First-principles data

We ran LAK on r2SCAN geometries on an O atom (bonded to 1 In and 2 Ga; 3.04 Å from the defect) at interstitial H (charge -1; as a hydroxyl; nearest metals Ga at 2.3 Å, Zn at 2.6 Å, Ga at 2.7 Å, Ga at 3.0 Å and In at 3.6 Å) in low-density non-crystalline InGaZnO₄ (mass density 5.24 g/cm³) (remark: such values missed their lab check; a learned potential made the glass; metals trap two of the electrons, and in HSE06 such forms are almost never as stable as charge +1) and found that its ¹⁷O quadrupole coupling constant (C_Q) is 4.70 MHz.